Formula	Case	Method	Atomic p spin population ρ_p (PAW sphere) [electrons]
theta-aluminum(III) oxide	N_O-V_Al pair, charge +3, spin 1/2, on the Al site with 4 O at a mean 1.77 Å and the O site with 3 Al at a mean 1.83 Å, about Cs symmetry, nucleus: O with 3 Al at 1.78 to 1.86 Å, 3.75 Å from the atom with the most spin	HSE	0.007